Crystal	Symmetry	System	Theory	Remark	Result	experiment
wurtzite gallium nitride	P63mc	-2% biaxial strain in the (0001) plane	AM05	-	hole mass (harmonic mean over directions) 0.429 m_e; energy relative to the unstrained cell 12.02 meV/atom; mean in-plane stress, positive in tension -8.816 GPa	unstrained GaN (P63mc): hole mass 0.6 m_e (density-of-states)
HO2Ta	P4/mmm	-	PBE	doubtful	hole mass (harmonic mean over directions) 1.831 m_e	-
HgMg3S2Se2	Cmm2	-	AM05	doubtful	hole mass (harmonic mean over directions) 0.462 m_e	-
CrMoO6	-	2D sheet, -0.5% biaxial strain in its plane	LDA+U	-	hole mass (harmonic mean over directions) 1.028 m_e; energy relative to the unstrained cell 0.592 meV/atom; mean in-plane stress, positive in tension -0.721 N/m	-
AlAsGa2P2	P3m1	-1.2% biaxial strain in the (0001) plane	PBE	-	hole mass (harmonic mean over directions) 0.219 m_e; energy relative to the unstrained cell 3.410 meV/atom; mean in-plane stress, positive in tension -2.135 GPa	-
4H-zinc sulfide	-	+1.5% biaxial strain in the (0001) plane	PBEsol+U	-	hole mass (harmonic mean over directions) 0.398 m_e	unstrained ZnS (phase not stated): hole mass 0.59 m_e
Ba2SnTiO6	Amm2	-	LDA	doubtful	hole mass (harmonic mean over directions) 1.076 m_e	-
HgPbSe2	R3m	-	r2SCAN+D3(BJ)	-	hole mass (harmonic mean over directions) 0.487 m_e	-
SeTe5Zn6	P3m1	+1% uniaxial strain along [1-100]	PBEsol	-	hole mass (harmonic mean over directions) 0.216 m_e; energy relative to the unstrained cell 0.509 meV/atom; uniaxial stress, positive in tension 0.659 GPa	-
AlAs2Ga2P	P3m1	-0.75% biaxial strain in the (11-20) plane	AM05	-	hole mass (harmonic mean over directions) 0.159 m_e	-
Lu2O6TiY	R32	-	PBE	-	hole mass (harmonic mean over directions) 1.949 m_e; largest spin moment on one atom 0.986 μB	-
Al2BN4Sc	Pm	on the lattice of GaAl2BN4	PBE	doubtful	hole mass (harmonic mean over directions) 3.808 m_e	-
InLaO4Sr	I4mm	-	LDA	-	hole mass (harmonic mean over directions) 0.710 m_e	-
BaCaO6Zr2	P4/mmm	at 6 GPa	PBE	doubtful	hole mass (harmonic mean over directions) 1.246 m_e	-
elpasolite BiCs2F6Na	Fm-3m	-	PBEsol	-	hole mass (harmonic mean over directions) 5.336 m_e	-
KLiO6Ta2	R32	-	PBE	-	hole mass (harmonic mean over directions) 2.178 m_e	-
N2OZr2	I4/mmm	-	PBEsol	doubtful	hole mass (harmonic mean over directions) 0.743 m_e	-
aluminum selenide (Al2Se3)	R3	+2.25% biaxial strain in the (0001) plane	PBEsol	-	hole mass (harmonic mean over directions) 1.299 m_e; energy relative to the unstrained cell 6.381 meV/atom; mean in-plane stress, positive in tension 1.856 GPa	-
rock-salt silver chloride	-	+0.75% uniaxial strain along [110]	rSCAN	doubtful	hole mass (harmonic mean over directions) 0.668 m_e	-
Be3HgS2Se2	Pmm2	+1% biaxial strain in the (010) plane	r2SCAN+SOC	doubtful	hole mass (harmonic mean over directions) 0.685 m_e	-
AlCdClS2	P2/m	-	r2SCAN	-	hole mass (harmonic mean over directions) 0.802 m_e	-
HgIPZn	Pmm2	-	LDA	-	hole mass (harmonic mean over directions) 0.341 m_e	-
In2ClBr	-	sheet, +1% biaxial strain in its plane	WC	-	hole mass (harmonic mean over directions) 0.663 m_e	-
O6Pb2SnTi	Pmm2	+3.6% shear strain between [010] and [001]	r2SCAN	doubtful	hole mass (harmonic mean over directions) 0.672 m_e	-